Simulation summary

O interstitial defect in the vicinity of the orthorhombic HfO$_2$(100)/a-SiO$_2$ interface, depth of 6.2 Å in amorphous SiO$_2$ from interface 2, 2 Si neighbor(s) in charge state 0, 2 Si neighbor(s) in charge state -2 | r2SCAN (remark: one site in one model; a metastable level in HSE06; the defect moves or rebonds away from this site; its depth differs with its charge; the same calculation in HSE06 missed its lab check) | thermodynamic transition level (0/-1) with respect to the valence band maximum of orthorhombic HfO$_2$ 2.20 eV | thermodynamic transition level (-1/-2) with respect to the valence band maximum of orthorhombic HfO$_2$ 1.76 eV